Computed values

- clean (100) face of TiN versus amorphous Si3N4 carrying 4.3 NH2 and 4.3 NH groups per square nanometer, initial uptake of (benzene)(1,3-cyclohexadiene)ruthenium after the inhibitor bis(dimethylamino)dimethylsilane (100 Pa; a full layer wherever it stays), P_prec = 10 Pa: transition-state theory on rev-vdW-DF2//r2SCAN+rVV10 (no better than guessing on published processes) (remark: this method missed its lab check on sticking probabilities; first steps on ideal surfaces, not a film's selectivity; one patch of a glass that a learned potential made; the limits are for a further step that takes 1 s or no time; the slab has a lower form; this approach missed its lab check on selectivity; uptake on Si3N4 may be too low; uptake on TiN(100) is rough) lower limit of lg(r_TiN(100)/r_Si3N4) at 150 °C 16.0, lower limit of lg(r_TiN(100)/r_Si3N4) at 250 °C 13.8, lower limit of lg(r_TiN(100)/r_Si3N4) at 350 °C 12.1, upper limit of the base-10 logarithm of the uptake rate on TiN(100) relative to Si3N4 at 150 °C 21.7, upper limit of the base-10 logarithm of the uptake rate on TiN(100) relative to Si3N4 at 250 °C 21.2, upper limit of the base-10 logarithm of the uptake rate on TiN(100) relative to Si3N4 at 350 °C 19.5